DFT results

Q: What does r²SCAN+rVV10 give for the etch step (*Si)2SiBr2 + Br2(g) → (*Si)SiBr3 + *SiBr (Br2 breaking the Si-Si back bond; once the site has reacted with 1 Br2) on dimer-reconstructed Si(100)-(2×1) surface with each dimer atom capped by one Br (1.18 nm² surface cell) (remark: includes the strain of a crowded layer; one ligand starts as a bridge to another atom; other bonds change too)?
A: The reaction ZPE change, ΔZPE_rxn (product minus separated reactants) is 0.01 eV.

Q: What does r²SCAN+rVV10 give for the etch step HF(g) → F (on 1 Al) + H (on 1 O) (HF splitting its H-F bond, starting over Al and O) on bare α-Al2O3(1-102) (1.22 nm² cell)?
A: The ΔE_ZPE for forming the product from the separated reactants is 0.12 eV.

Q: What does r²SCAN+rVV10 give for the reaction O-H* + Ir(acac)3 → O-Ir(acac)2* + Hacac (first ligand exchange) on hydroxylated monoclinic HfO2(-111) with 2.3 terminal and 2.3 bridging OH/nm² (1.31 nm² surface cell) (remark: a structure isn't fully relaxed)?
A: The ZPE(separated products) − ZPE(separated reactants) is -0.02 eV.

Task: estimate the r²SCAN+rVV10 result for the etch step *AlH + *H → AlH2(g) (the Al is an adatom, and takes H from the terrace) on Al(111) bearing 3.6 terrace H per nm² (1.10 nm² surface cell) (remark: the open-shell product is less sure).
Answer: ZPVE correction to the reaction energy to the isolated products -0.09 eV

Q: What does r²SCAN+rVV10 give for the etch step HBr(g) → Br (on 3 Rh) + H (on 3 Rh) (HBr breaking its H-Br bond) on clean Rh(111) surface (0.99 nm² surface cell) (remark: r2SCAN+rVV10's magnetism here may be an artefact)?
A: The reaction ZPE change, ΔZPE_rxn (product minus separated reactants) is 0.02 eV.

Task: estimate the r²SCAN+rVV10 result for the etch step COF2(g) → COF (on 1 O and 1 Ti) + F (on 1 Ti) (COF2 breaking its C-F bond) on pristine TiO2-terminated (001) facet of SrTiO3 in its tetragonal phase (1.21 nm² surface cell).
Answer: reaction ZPE change, ΔZPE_rxn (product minus separated reactants) 0.08 eV

Task: estimate the r²SCAN+rVV10 result for the reaction I* + H* → HI(g) (recombinative desorption) at facing atoms of two dimer rows (Ge-I and Ge-H) on Ge(001) 2×1 surface without co-adsorbates (2.56 nm² surface cell).
Answer: zero-point correction to ΔE_rxn, to the separated products -0.08 eV

Task: estimate the r²SCAN+rVV10 result for the etch step *MoO + *F → MoOF(g) (the Mo is an adatom, and takes F from the terrace) on Mo(110) bearing 0.9 terrace F per nm² (1.12 nm² surface cell) (remark: the open-shell product is less sure).
Answer: ZPVE correction to the reaction energy to the isolated products -0.04 eV

Q: What does r²SCAN+rVV10 give for the etch step *AlF + *F → AlF2(g) (the Al is an adatom, and takes F from the terrace) on RuAl(110) with 1.0 fluorine atoms per square nanometre on the terrace (1.00 nm² surface cell) (remark: r2SCAN+rVV10's magnetism here may be an artefact; the open-shell product is less sure)?
A: The ZPVE correction to the reaction energy to the isolated products is -0.04 eV.

Q: What does r²SCAN+rVV10 give for the reaction Cl* + H* → HCl(g) (recombinative desorption) at neighbouring atoms of two dimers in one row (Si-Cl and Si-H) on otherwise bare Si(001)-(2×1) with one Sb atom immediately beneath the site (2.36 nm² surface cell)?
A: The zero-point correction to ΔE_rxn, to the separated products is -0.08 eV.

Task: estimate the r²SCAN+rVV10 result for the reaction P=O + H2O → P(OH)-OH of one molecule with one P=O bond in Si28B6P4O75 model of BPSG with three B and two P for every 14 Si (for one 1.46 Å P=O bond chosen for a low-energy transition state, attacked P bonded to 4 O, double-bonded O to 1 P) (remark: the glass is a bond-switching model; other bonds change too).
Answer: zero-point energy correction to the reaction energy (relative to the free gas and the empty glass) 0.15 eV

Task: estimate the r²SCAN+rVV10 result for the etch step *TaCl3 + *Cl → TaCl4(g) (the Ta is an adatom, and takes Cl from the terrace) on Ta(110) bearing 4.9 terrace Cl per nm² (1.23 nm² surface cell) (remark: the open-shell product is less sure).
Answer: ZPVE correction to the reaction energy to the isolated products -0.03 eV

Task: estimate the r²SCAN+rVV10 result for the reaction Al-N + H2 → Al-H + H-N of one molecule with one Al-N bond in AlN with an amorphous structure (at one 2.06 Å bond picked as typical, with the attacked Al bonded to 4 N, and the leaving N to 5 Al at angles of 90°, 96°, 110° and 154° to the bond) (remark: a learned potential made the glass; other bonds change too; the molecule falls apart with no barrier; includes a lasting rearrangement of the glass).
Answer: zero-point energy correction to the reaction energy (relative to the free gas and the empty glass) 0.30 eV

Task: estimate the r²SCAN+rVV10 result for the reaction O-H* + (O)2Zr(C5H5)(NMe2)* → (O)3Zr(C5H5)* + HNMe2 (later ligand exchange; following O-H* + ZrCp(NMe2)3 → O-Zr(C5H5)(NMe2)2* + HNMe2 and then O-H* + O-Zr(C5H5)(NMe2)2* → (O)2Zr(C5H5)(NMe2)* + HNMe2; the grafted Zr is bonded to two O of the surface) on amorphous SiO2 with 4.1 OH/nm² (1.45 nm² surface cell) (remark: may be largely strain; one patch of a glass that a learned potential made).
Answer: zero-point correction to ΔE_rxn, to the separated products -0.02 eV

Task: estimate the r²SCAN+rVV10 result for the reaction C2H2(g) → C2H2* (addition to dangling bonds; one C atom bonds to each site) at an atom of a step's edge and the lower terrace's nearest (bare Si and bare C) on otherwise hydrogen-covered (000-1) face of 4H-SiC with bilayer steps (2.62 nm² surface cell).
Answer: difference in zero-point energy between the product and the separated reactants (product minus reactants) 0.19 eV

Q: What does r²SCAN+rVV10 give for the etch step (*Ge)SiH3 + H(g) → *Ge• + SiH4(g) (H• breaking the last Si-Ge back bond, from the Si side; once the site has reacted with 2 H2) on Si0.5Ge0.5(100)-(2×1) with its dimer atoms each bearing one H (initial Si site coordination: 3 H at 1.48/1.48/1.49 Å + 1 Ge at 2.39 Å, A_cell = 1.22 nm²) (remark: one random arrangement of the alloy)?
A: The ZPVE correction to ΔE_rxn (separated products relative to separated reactants) is 0.15 eV.

Task: estimate the r²SCAN+rVV10 result for the reaction SiMe3(NMe2) → SiMe3* + NMe2* (dissociative adsorption) on bare rutile SnO2(110) (1.29 nm² surface cell) (remark: charge probably enters the slab's conduction band, so it's sensitive to the k-mesh and method; sensitive to the slab's thickness; the path was followed in a higher electronic state).
Answer: difference in zero-point energy between the product and the separated reactants (product minus reactants) -0.01 eV

Task: estimate the r²SCAN+rVV10 result for the ligand transfer F* + SiCl4 → Cl* + SiFCl3, which hands Cl to the added Al atom (originally bonded to 5 F) on α-AlF3(01-12) with a single AlF3 ad-unit (1.92 nm² surface cell) (remark: the product has a lower form).
Answer: ZPVE correction to ΔE_rxn (separated products relative to separated reactants) -0.03 eV

Task: estimate the r²SCAN+rVV10 result for the reaction Ti-O + HF → Ti-F + H-O of one molecule with one Ti-O bond in amorphous TiO2 (at one 1.95 Å bond picked as typical, with the attacked Ti bonded to 6 O, and the leaving O to 3 Ti at angles of 107° and 135° to the bond) (remark: a learned potential made the glass; other bonds change too; the molecule splits at another bond first; the attacked bond doesn't fully break).
Answer: zero-point energy correction to the reaction energy (relative to the free gas and the empty glass) 0.13 eV

Q: What does r²SCAN+rVV10 give for the etch step Cl2(g) → Cl (on 1 W) + Cl (on 2 W) (Cl2 breaking its Cl-Cl bond) on bare tetragonal W2N(001), of the β-Mo2N type (1.46 nm² cell) (remark: the surface is metastable, as it has a lower form)?
A: The reaction ZPE change, ΔZPE_rxn (product minus separated reactants) is 0.05 eV.

Q: What does r²SCAN+rVV10 give for the etch step *IrF5 + *F → IrF6(g) (the Ir is an adatom, and takes F from the terrace) on Ir(111) bearing 3.9 terrace F per nm² (1.02 nm² surface cell) (remark: the open-shell product is less sure)?
A: The ZPVE correction to the reaction energy to the isolated products is 0.03 eV.

Q: What does r²SCAN+rVV10 give for the reaction Al-O + NH3 → Al-NH2 + H-O of one molecule with one Al-O bond in Zr2Al2O7 with an amorphous structure (one bond selected for low product energy, r = 1.79 Å, CN(attacked Al) = 4 O, CN(leaving O) = 2 Al + 1 Zr, angles to the bond at the leaving atom 112° and 135°) (remark: a learned potential made the glass; other bonds change too; the attacked bond doesn't fully break)?
A: The zero-point energy correction to the reaction energy (relative to the free gas and the empty glass) is 0.17 eV.

Q: What does r²SCAN+rVV10 give for the reaction Si-N + NH3 → Si-NH2 + H-N of one molecule with one Si-N bond in a-SiCN:H with 39 at.% H (modeled as Si36N22C28H54) (single representative site, d(Si–N) = 1.72 Å, attacked Si coordination: 2 N + 2 C, leaving N coordination: 3 Si, ∠Si–N–Si = 113° and 121° to the breaking bond) (remark: the glass is a bond-switching model; other bonds change too; the attacked bond doesn't fully break)?
A: The zero-point energy correction to the reaction energy (relative to the free gas and the empty glass) is 0.12 eV.

Q: What does r²SCAN+rVV10 give for the reaction N-SiH3* + H → N-SiH2* + H2 (hydrogen abstraction by a radical; following N-H* + SiH3(NiPr2) → N-SiH3* + HNiPr2; the grafted Si is bonded to one NH of the surface) on β-Si3N4(0001) with 6.0 NH2 and 6.0 NH per nm² (1.50 nm² cell)?
A: The ZPE(separated products) − ZPE(separated reactants) is 0.01 eV.